Computed values

Within DFT (PBEsol), the (010) facet of orthorhombic HfTiGe2 (Amm2, no. 38) (3.8 Å film) is found to have a surface energy of 1.88 J m⁻².
Within rSCAN, the (11-20) facet of rhombohedral Al3BAs4 (R3m, no. 160) (9.6 Å film) (remark: doubtful: it includes the strain energy of another functional's geometry) is found to have a surface energy of 0.65 J m⁻².